First-principles data

At the PBEsol on r2SCAN+rVV10 geometries level, an unsupported 8-cation-layer (011) slab cleaved from ferroelectric o-HfO2 (Pca21) (polar axis ∥ c, 1 (3 O → 2 N)/37 Å² per face) (remark: not checked against measurements) shows an E(parent bulk) − E(monoclinic P21/c bulk) of 60.0 meV per cation and a vacuum level step across the film (positive-polarization side minus negative-polarization side) of -1.06 eV.